Simulation summary

## triclinic Ge4 S3 Se1 (P-1), bismuth substituting for selenium (BiSe), atomically ordered alloy
r2SCAN+rVV10 with HSE06 band edges results
remark: this method missed its lab check on levels
zero-phonon transition energy for electron capture by the q = 0 defect: 1.06 eV
E_rel (e⁻ capture at q = 0): 0.24 eV
average vibrational quantum for electron capture by a centre of charge 0: 17 meV
lower limit of the Huang-Rhys parameter for electron capture at q = 0: 14.3
classical barrier for nonradiative electron capture in the 0 charge state: 0.68 eV
emission FWHM at 300 K for electron capture in charge state 0: 0.27 eV

## hexagonal cadmium selenide, iridium substituting for cadmium (IrCd)
DD-RSH-CAM results
zero-phonon transition energy for electron capture by the q = +1 defect: 1.39 eV
E_rel (e⁻ capture at q = +1): 0.42 eV
average vibrational quantum for electron capture by a centre of charge +1: 22 meV
lower limit of the Huang-Rhys parameter for electron capture at q = +1: 19.5
classical barrier for nonradiative electron capture in the +1 charge state: 0.55 eV
free-to-bound emission peak (radiative electron capture, initial q = +1): 0.97 eV

## FeSi-type RuSi (P213), interstitial Ag
DD-RSH-CAM results
remark: an unsure finite-size correction; a lower state may be missing; the guest may have taken a host atom's site; a charge may not be stable; this method missed its lab check on levels
zero-phonon line (ZPL) for hole capture at q = 0: 0.27 eV

## MgZnSe2 (P-4m2), Re on Zn's site, an ordered alloy
r2SCAN+rVV10 with HSE06 band edges + a polaron self-interaction correction results
zero-phonon line (ZPL) for hole capture at q = 0: 1.96 eV
structural relaxation energy after a defect of charge 0 captures a hole: 0.33 eV
⟨ħω⟩ (h⁺ capture, initial q = 0): 26 meV
lower bound on the HR factor for hole capture at charge 0: 12.6
classical activation energy for non-radiative capture of a hole by the defect with charge 0: 2.00 eV
emission FWHM at 300 K for hole capture in charge state 0: 0.32 eV

## orthorhombic silicon carbodiimide nitride (Aea2), bismuth substituting for silicon (BiSi)
r2SCAN with HSE06 band edges + a polaron self-interaction correction results
remark: this method missed its lab check on levels
zero-phonon transition energy for electron capture by the q = 0 defect: 3.75 eV
E_rel (e⁻ capture at q = 0): 0.77 eV
average vibrational quantum for electron capture by a centre of charge 0: 91 meV
lower limit of the Huang-Rhys parameter for electron capture at q = 0: 8.5
classical barrier for nonradiative electron capture in the 0 charge state: 2.89 eV
emission FWHM at 300 K for electron capture in charge state 0: 0.64 eV

## cubic Mg1 Se4 Zn3 (P-43m), palladium at an interstitial site (Pd_i), atomically ordered alloy
hybrid DFT (HSE06) results
remark: a lower state may be missing; this method missed its lab check on levels
zero-phonon transition energy for electron capture by the q = +1 defect: 1.84 eV
E_rel (e⁻ capture at q = +1): 0.71 eV
free-to-bound emission peak (radiative electron capture, initial q = +1): 1.13 eV
emission FWHM at 300 K for electron capture in charge state +1: 0.46 eV

## tetragonal Al1 In1 P2 (P-4m2), barium substituting for indium (BaIn)
hybrid DFT (HSE06) results
remark: a charge may not be stable; not checked against measurements
zero-phonon transition energy for electron capture by the q = 0 defect: 1.61 eV
E_rel (e⁻ capture at q = 0): 0.29 eV
average vibrational quantum for electron capture by a centre of charge 0: 26 meV
lower limit of the Huang-Rhys parameter for electron capture at q = 0: 11.4
classical barrier for nonradiative electron capture in the 0 charge state: 1.49 eV
free-to-bound emission peak (radiative electron capture, initial q = 0): 1.32 eV

## cubic S3 Se1 Zn4 (P-43m), platinum at an interstitial site (Pt_i), atomically ordered alloy
hybrid DFT (HSE06) results
remark: a lower state may be missing; a charge may not be stable; this method missed its lab check on levels
zero-phonon transition energy for electron capture by the q = +1 defect: 2.32 eV
E_rel (e⁻ capture at q = +1): 0.34 eV
average vibrational quantum for electron capture by a centre of charge +1: 34 meV
lower limit of the Huang-Rhys parameter for electron capture at q = +1: 10.1
classical barrier for nonradiative electron capture in the +1 charge state: 2.85 eV
free-to-bound emission peak (radiative electron capture, initial q = +1): 1.98 eV